First-principles data

zinc-blende ZnS (space group F-43m), +1.6% biaxial strain in the (001) plane
functional: PET-OMat-S (machine-learned potential)
energy relative to the unstrained cell: 2.815 meV/atom
mean in-plane stress, positive in tension: 1.411 GPa

InP, ε_[111] = +2%, uniaxial
functional: LAK
energy relative to the unstrained cell: 3.377 meV/atom
uniaxial stress, positive in tension: 2.060 GPa

GaAs, +1.5% (001) biaxial strain
functional: Tersoff (force field)
energy relative to the unstrained cell: 4.108 meV/atom
mean in-plane stress, positive in tension: 1.900 GPa

BeZnS2 (space group R3m), +1.5% strain along the [0001] axis, no transverse cell relaxation
functional: PET-MAD-S 1.6 (machine-learned potential)
energy relative to the unstrained cell: 2.100 meV/atom
uniaxial stress, positive in tension: 2.613 GPa

Ge5Si (space group P3m1), +0.75% (11-20) biaxial strain
functional: Tersoff (force field)
energy relative to the unstrained cell: 1.388 meV/atom
mean in-plane stress, positive in tension: 1.321 GPa

Mg3Sb2 (space group P-3m1), -1% uniaxial strain along [11-20]
functional: MACE-MPA-0 (machine-learned potential)
energy relative to the unstrained cell: 0.361 meV/atom
uniaxial stress, positive in tension: -0.432 GPa

Mg2Si (space group Fm-3m), +2.4% uniaxial strain along [111]
functional: DFT (PBEsol)
energy relative to the unstrained cell: 3.954 meV/atom
uniaxial stress, positive in tension: 2.451 GPa

211 MAX phase Ti2AlC, biaxially strained by +2% in the (0001) plane, cell otherwise fixed
functional: CHGNet 0.3.0 (machine-learned potential)
energy relative to the unstrained cell: 9.523 meV/atom
mean in-plane stress, positive in tension: 4.964 GPa

zinc-blende CdS (space group F-43m), +1% biaxial strain in the (111) plane
functional: DFT (LDA)
energy relative to the unstrained cell: 1.580 meV/atom
mean in-plane stress, positive in tension: 1.033 GPa

fluorite-type PtGa2, +2% (110) biaxial strain
functional: DFT (PBE)
remark: doubtful
energy relative to the unstrained cell: 6.201 meV/atom

3R-AgInO2, biaxially strained by +1% in the (0001) plane, cell otherwise fixed
functional: CHGNet 0.3.0 (machine-learned potential)
energy relative to the unstrained cell: 1.847 meV/atom
mean in-plane stress, positive in tension: 1.887 GPa

B1 MgSe, +1.8% shear, axes [110] and [001]
functional: DFT (LDA)
energy relative to the unstrained cell: 0.906 meV/atom
shear stress: 0.823 GPa

B2NP (space group Cm), +1.5% strain along the [010] axis, no transverse cell relaxation
functional: PBE+D3
energy relative to the unstrained cell: 3.584 meV/atom
uniaxial stress, positive in tension: 8.179 GPa

GaN, +0.8% (11-20) biaxial strain
functional: PBE+D3
energy relative to the unstrained cell: 1.634 meV/atom
mean in-plane stress, positive in tension: 2.951 GPa

AlBNAs (space group R3m), -3% uniaxial strain along [0001]
functional: PET-OMAD-S+D3(BJ) (machine-learned potential)
energy relative to the unstrained cell: 10.93 meV/atom
uniaxial stress, positive in tension: -9.988 GPa

zinc blende SiGe, -1.6% (001) biaxial strain
functional: DFT (LDA)
energy relative to the unstrained cell: 5.317 meV/atom
mean in-plane stress, positive in tension: -2.582 GPa

BN (space group P-6m2), -1.5% (0001) biaxial strain
functional: DFT (LDA)
energy relative to the unstrained cell: 15.11 meV/atom
mean in-plane stress, positive in tension: -18.76 GPa

ScAuGe (space group P63mc), biaxially strained by -4.5% in the (0001) plane, cell otherwise fixed
functional: AM05
energy relative to the unstrained cell: 86.64 meV/atom
mean in-plane stress, positive in tension: -18.98 GPa

antifluorite Li2Se, +2% (111) biaxial strain
functional: PBE+D3(BJ)
energy relative to the unstrained cell: 3.620 meV/atom
mean in-plane stress, positive in tension: 1.677 GPa

Ge2Si (space group I41/amd), +3% (001) biaxial strain
functional: GFN1-xTB (tight binding)
energy relative to the unstrained cell: 13.56 meV/atom
mean in-plane stress, positive in tension: 2.960 GPa

delafossite CuRhO2, +0.8% (0001) biaxial strain
functional: MACE-MPA-0+D3(BJ) (machine-learned potential)
energy relative to the unstrained cell: 0.721 meV/atom
mean in-plane stress, positive in tension: 1.228 GPa

Zn2SeTe (space group P-4m2), +3% strain along the [001] axis, no transverse cell relaxation
functional: Stillinger-Weber (force field)
energy relative to the unstrained cell: 7.101 meV/atom
uniaxial stress, positive in tension: 2.913 GPa

ZrSiC2 (space group P3m1), -4.5% (0001) biaxial strain
functional: MACE-MPA-0 (machine-learned potential)
energy relative to the unstrained cell: 33.64 meV/atom
mean in-plane stress, positive in tension: -9.125 GPa

ZnTe, +3% strain along the [111] axis, no transverse cell relaxation
functional: DFT (PBEsol)
energy relative to the unstrained cell: 5.609 meV/atom

α-Sn (space group Fd-3m), +3% (001) biaxial strain
functional: GFN1-xTB (tight binding)
energy relative to the unstrained cell: 10.89 meV/atom
mean in-plane stress, positive in tension: 1.679 GPa

B1 NaBr, ε_[001] = -1%, uniaxial
functional: MACE-MPA-0 (machine-learned potential)
energy relative to the unstrained cell: 0.308 meV/atom
uniaxial stress, positive in tension: -0.368 GPa

rock salt NbC (space group Fm-3m), ε_[001] = +0.75%, uniaxial
functional: MEAM (force field)
energy relative to the unstrained cell: 0.828 meV/atom
uniaxial stress, positive in tension: 2.958 GPa

cristobalite-type BPO4 (space group I-4), +0.5% biaxial strain in the (001) plane
functional: DFT (LDA)
energy relative to the unstrained cell: 0.132 meV/atom
mean in-plane stress, positive in tension: 0.412 GPa

AlBNP (space group R3m), +1.5% shear, axes [1-100] and [0001]
functional: r2SCAN+D3(BJ)
energy relative to the unstrained cell: 0.730 meV/atom
shear stress: 1.373 GPa

α-quartz SiO2 (space group P3121), +1% biaxial strain in the (0001) plane
functional: BKS (force field)
energy relative to the unstrained cell: 0.733 meV/atom
mean in-plane stress, positive in tension: 0.907 GPa

δ-Al3Ni2, ε_[0001] = +1%, uniaxial
functional: EAM (force field)
energy relative to the unstrained cell: 0.419 meV/atom
uniaxial stress, positive in tension: 0.835 GPa

Al, -0.5% (110) biaxial strain
functional: PBE+D3(BJ)
remark: doubtful: the k-mesh, or the interpolation on it, may be too coarse
energy relative to the unstrained cell: 0.137 meV/atom
mean in-plane stress, positive in tension: -0.513 GPa